First-principles data

According to r2SCAN shifted to the HSE06 gap, orthorhombic NpMgO4 (space group Cmmm) has a refractive index at 589 nm for light polarized along a of 2.26, a refractive index at 589 nm for light polarized along b of 1.94 and a n (E ∥ c, λ = 589 nm) of 2.33.
At the r2SCAN+U+rVV10 shifted to the HSE06 gap level, monoclinic MoTl2RbCl8 (space group P2/m) shows a n (E ∥ c, λ = 589 nm) of 1.14, an index of refraction for 589 nm light polarized perpendicular to the bc-plane of 2.25 and a refractive index at 589 nm for light polarized along b of 2.54.
According to r2SCAN+rVV10 shifted to the HSE06 gap, triclinic NbHBr6 (space group P-1) has a refractive index at 589 nm in a direction 37° from the a axis of 2.34, a real part of the refractive index at 589 nm with the electric field 24° off the b axis of 2.84 and a refractive index n for 589 nm light polarised at 30° to the c axis of 3.02.
At the r2SCAN+rVV10 shifted to the HSE06 gap level, monoclinic TcTl2I2Cl4 (space group C2/m) shows a refractive index n for 589 nm light polarised at 24° to the c axis of 2.57, a real part of the refractive index at 589 nm with the electric field 15° off the b axis of 2.60 and a refractive index at 589 nm in a direction 55° from the a axis of 2.85.
According to r2SCAN+U shifted to the HSE06 gap, MnVF5 (space group Immm) has a refractive index at 589 nm for light polarized along a of 1.50, a refractive index at 589 nm for light polarized along b of 1.50 and a n (E ∥ c, λ = 589 nm) of 1.55.
At the r2SCAN+rVV10 shifted to the HSE06 gap level, triclinic C25H32F6NO2PRu (space group P1) shows a refractive index n for 589 nm light polarised at 54° to the c axis of 1.72, a refractive index n for 589 nm light polarised at 37° to the c axis of 1.76 and a refractive index at 589 nm in a direction 31° from the a axis of 1.81.
At the r2SCAN+rVV10 shifted to the HSE06 gap level, C28H22Cl2N2 (space group P-1) shows a refractive index at 589 nm in a direction 42° from the a axis of 1.71, a real part of the refractive index at 589 nm with the electric field 28° off the b axis of 2.25 and a refractive index n for 589 nm light polarised at 47° to the c axis of 4.89.
At the r2SCAN+U shifted to the HSE06 gap level, monoclinic Pd2CoNa2O6 (space group C2/m) shows an index of refraction at 589 nm for light polarized perpendicular to the ab-plane of 2.34, a refractive index at 589 nm for light polarized along b of 2.93 and a refractive index at 589 nm for light polarized along a of 2.96.
According to r2SCAN shifted to the HSE06 gap, triclinic Hf15BaO31 (space group P1) has a real part of the refractive index at 589 nm with the electric field 42° off the b axis of 2.07, a refractive index n for 589 nm light polarised at 54° to the c axis of 2.11 and a refractive index n for 589 nm light polarised at 36° to the c axis of 2.12.
According to r2SCAN+rVV10 shifted to the HSE06 gap, triclinic SrAs2Se4 (space group P1) has a refractive index n for 589 nm light polarised at 28° to the c axis of 2.98, a real part of the refractive index at 589 nm with the electric field 45° off the b axis of 3.67 and a real part of the refractive index at 589 nm with the electric field 52° off the b axis of 3.84.
According to r2SCAN+rVV10 shifted to the HSE06 gap, monoclinic C9H6N2O3 (space group P21/c) has a refractive index n for 589 nm light polarised at 27° to the c axis of 1.72, a refractive index at 589 nm for light polarized along b of 2.17 and a refractive index at 589 nm in a direction 59° from the a axis of 2.18.
At the r2SCAN+rVV10 shifted to the HSE06 gap level, rhombohedral Bi3Mg4Na (space group R-3m) shows an ordinary index no at 589 nm (E ⊥ c) of 4.07 and a n (E ∥ c, λ = 589 nm) of 4.26.